Relaxed structures from a DFT study of Ca on Ga's site next to Si on Ga's site in Ga2O3 (C2/m); on the Ga site with 4 O at a mean 1.84 Å and the Ga site with 6 O at a mean 2.00 Å

They can include metastable forms, forms that only their symmetry keeps from distorting, and reference structures, such as a clean host or a free molecule. Many lattices were held, and may come from another functional. Learned potentials proposed many of the starting structures, and made any amorphous part.

A supercell with the defect (1 Ca, 66 Ga, 102 O and 1 Si atoms, charge +1, net moment 1 μB), relaxed in HSE06:
170
Lattice="-3.3507 -4.5598 -11.2842 -1.3888 -12.1593 5.641 -10.8679 6.0797 -5.6454" pbc="T T T"
Ga -13.529 1.512 -15.27
O -13.037 -4.573 -13.479
O -13.047 -1.517 -13.495
O -13.035 1.534 -13.503
Ga -10.177 -3.035 -12.95
Ga -10.156 0.027 -12.956
O -9.187 -4.559 -12.664
O -9.198 -1.512 -12.648
Ga -13.408 -6.084 -12.327
Ga -13.388 -3.036 -12.343
Ga -13.381 0.01 -12.347
O -5.379 -4.563 -11.671
O -11.52 -3.036 -11.655
O -11.498 0.017 -11.657
O -11.503 -6.095 -11.595
O -7.432 -6.085 -10.95
O -13.561 -7.589 -10.915
O -13.562 -4.578 -10.913
O -7.45 -3.061 -10.916
O -13.563 -1.512 -10.932
Ga -11.719 -10.666 -10.27
Ga -11.691 -7.604 -10.251
Ga -11.696 -4.529 -10.252
Ga -5.553 -6.087 -10.227
Ga -5.541 -3.047 -10.246
Ga -11.688 -1.516 -10.24
Ga -11.689 1.503 -10.225
O -9.81 -4.544 -9.953
Ga -8.851 -9.151 -9.876
O -3.64 -6.092 -9.916
O -9.788 -1.527 -9.911
O -9.782 1.5 -9.924
O -9.774 -7.584 -9.807
Ga -8.763 -6.021 -9.658
Ga -8.799 -3.043 -9.622
Ga -8.808 -0.017 -9.591
O -12.021 -12.162 -9.082
O -12.052 -9.129 -9.129
O -5.85 -4.555 -9.098
O -12.043 -3.037 -9.083
O -5.89 -1.539 -9.068
O -12.03 -0.009 -9.072
O -12.003 3.031 -9.068
O -5.919 -7.614 -9.045
O -12.072 -6.036 -8.969
O -8.312 -9.425 -8.066
O -8.212 -5.842 -7.96
O -8.371 -12.208 -7.815
O -8.399 -3.012 -7.837
O -8.342 -0.003 -7.829
Si -11.681 -6.042 -7.366
Ga -5.447 -13.678 -7.296
Ga -5.415 -10.646 -7.295
Ga -11.695 -9.097 -7.35
Ga -5.378 -7.594 -7.273
Ga -5.43 -4.557 -7.318
Ga -11.604 -3.069 -7.313
Ga -5.446 -1.523 -7.293
Ga -11.571 -0.022 -7.297
Ga -11.554 3.025 -7.29
O -10.569 -10.552 -7.067
O -10.906 -7.444 -7.145
O -10.732 -4.719 -7.092
O -4.442 -12.169 -7.016
O -4.414 -9.137 -7.022
O -4.414 -6.059 -7.033
O -4.442 -3.033 -7.014
O -10.61 -1.559 -7.001
O -10.583 1.499 -7.004
O -10.58 4.557 -7.044
Ga -8.675 -13.735 -6.68
Ca -8.735 -7.572 -6.741
Ga -8.62 -4.531 -6.68
Ga -2.553 -3.041 -6.686
Ga -8.691 -1.511 -6.667
Ga -8.67 1.518 -6.675
Ga -8.684 -10.777 -6.555
O -12.855 -6.015 -6.193
O -6.78 -13.691 -5.996
O -6.77 -10.664 -6.023
O -12.926 -9.123 -5.986
O -6.735 -4.518 -6.001
O -6.782 -1.517 -5.997
O -6.778 1.517 -6.003
O -6.639 -7.616 -5.928
O -2.695 -4.553 -5.283
O -8.85 -3.022 -5.289
O -2.656 -1.483 -5.283
O -8.837 -0.004 -5.266
O -8.832 3.037 -5.282
O -8.841 -12.219 -5.236
O -8.815 -9.298 -5.236
O -8.811 -5.899 -5.222
Ga -6.923 -12.182 -4.563
Ga -6.923 -9.118 -4.591
Ga -13.039 -7.64 -4.582
Ga -6.925 -6.077 -4.597
Ga -6.921 -3.029 -4.601
Ga -6.939 -0.005 -4.586
Ga -6.94 3.032 -4.598
O -11.104 -7.604 -4.354
O -5.019 -15.203 -4.287
O -5.017 -12.172 -4.273
O -5.014 -9.126 -4.256
O -11.175 -4.529 -4.298
O -5.005 -3.018 -4.27
O -5.025 0 -4.276
O -11.155 1.519 -4.253
O -5.016 -6.072 -4.25
O -11.177 -1.505 -4.247
Ga -4.04 -13.692 -3.979
Ga -4.044 -10.644 -3.979
Ga -10.163 -9.153 -3.977
Ga -4.039 -7.599 -3.99
Ga -10.174 -6.044 -3.989
Ga -4.039 -4.551 -3.995
Ga -10.175 -3.022 -3.978
Ga -4.017 -1.503 -3.999
Ga -10.166 0.001 -3.964
Ga -10.16 3.038 -3.98
O -7.241 -10.656 -3.431
O -7.312 -7.597 -3.433
O -7.24 -4.535 -3.442
O -7.279 -1.525 -3.423
O -7.284 1.518 -3.437
O -3.575 -13.688 -2.209
O -3.609 -10.629 -2.205
O -9.732 -9.131 -2.204
O -3.578 -7.603 -2.209
O -9.731 -6.075 -2.215
O -3.562 -4.553 -2.226
O -9.705 -3.037 -2.205
O -3.555 -1.518 -2.227
O -3.575 1.497 -2.214
Ga -6.822 -10.638 -1.653
Ga -6.83 -7.59 -1.666
Ga -6.82 -4.552 -1.683
Ga -6.824 -1.521 -1.65
O -5.842 -12.165 -1.366
O -5.846 -9.111 -1.36
O -5.833 -6.071 -1.371
O -11.969 -4.557 -1.397
O -5.835 -3.038 -1.319
Ga -3.942 -12.156 -1.069
Ga -10.063 -7.604 -1.066
Ga -3.91 -6.082 -1.086
Ga -10.06 -4.561 -1.061
Ga -3.9 -3.032 -1.089
Ga -3.918 -0.015 -1.057
Ga -3.943 -9.111 -1.048
O -2.052 -9.112 -0.355
O -8.18 -7.605 -0.378
O -2.04 -6.079 -0.351
O -8.154 -4.552 -0.374
O -2.027 -3.043 -0.349
O -10.235 -6.083 0.344
O -4.071 -4.553 0.302
O -4.074 -10.656 0.364
O -4.101 -7.589 0.376
Ga -2.206 -10.591 1.05
Ga -2.219 -7.58 1.054
Ga -2.187 -4.549 1.055
O -6.461 -6.118 1.323
O -6.417 -9.126 1.373
Ga -5.429 -10.642 1.654
Ga -5.432 -7.609 1.685
O -2.473 -12.163 2.144
O -2.569 -9.097 2.217
O -2.578 -6.051 2.225
Ga -2.084 -12.16 3.954
